{"compound": "Fe1 Li2 O12 P4", "space_group": "Pmna", "method": "HSE", "theoretical lowest direct bandgap [eV]": 4.50, "theoretical density [g/cm3]": 2.77, "ΔE vs. competing phases [meV atom⁻¹]": 5}
{"compound": "Pd8 Sn3 Ti3 Zn2", "space_group": "Pm3̄m", "method": "r²SCAN", "rigidity modulus [GPa]": 34, "modulus of elasticity [GPa]": 96}
{"compound": "Al1 Au1 O6 W1", "space_group": "Pc", "method": "r²SCAN", "net spin moment [Bohr magnetons per atom]": 0.00}
{"compound": "Sb2 Te4 V1", "space_group": "R3̄m", "method": "r²SCAN+rVV10", "theoretical density [g/cm3]": 6.32, "cohesion energy [eV/atom]": 3.17}
{"compound": "Nb2 O5 Zr1", "space_group": "P2₁/c", "method": "r²SCAN", "net spin moment [Bohr magnetons per atom]": 0.00}
{"compound": "Cs1 Cu1 Fe2 Se4", "space_group": "Pma2", "method": "r²SCAN", "net spin moment [Bohr magnetons per atom]": 0.00}
{"compound": "Mn4 Ta3 W1", "space_group": "Im3̄m", "method": "r²SCAN", "theoretical density [g/cm3]": 14.16, "ΔE vs. competing phases [meV atom⁻¹]": 74, "cohesion energy [eV/atom]": 5.62, "Fermi-level density of states [per eV per atom]": 0.31}
{"compound": "Fe1 W1", "space_group": "Cmmm", "method": "r²SCAN with spin-orbit coupling, self-consistent", "MAE per unit volume K in r2SCAN with self-consistent spin-orbit coupling [MJ/m³]": 5.33, "MCA energy per magnetic atom calculated self-consistently with r²SCAN [meV]": 0.922}
{"compound": "Cu3 O14 P4 Pd1", "space_group": "P1", "method": "r²SCAN+rVV10", "volume per atom [Å3/atom]": 11.3}
{"compound": "ordered ZnSe₀.₅S₀.₅", "space_group": "I4̄2d", "method": "HSE", "theoretical band-gap energy [eV]": 2.90}
{"compound": "CaSiN2", "space_group": "I-42d", "method": "r²SCAN", "formation energy per atom [eV/atom]": -1.43}
{"compound": "Sb2 Sn2 Zn1", "space_group": "R3̄m", "method": "r²SCAN+rVV10", "formation energy per atom [eV/atom]": -0.01}
{"compound": "O6 V5", "space_group": "Fddd", "method": "r²SCAN", "net spin moment [Bohr magnetons per atom]": 0.00}
{"compound": "Ge3 Se1 Te2", "space_group": "P3̄m1", "method": "r²SCAN+rVV10", "formation energy per atom [eV/atom]": -0.06}
{"compound": "BeNiHfS4", "space_group": "P3m1", "method": "r²SCAN+rVV10", "volume per atom [Å3/atom]": 17.5}
{"compound": "O14 S4 Te1", "space_group": "P2₁/c", "method": "G0W0 with spin-orbit coupling", "theoretical band-gap energy [eV]": 6.46}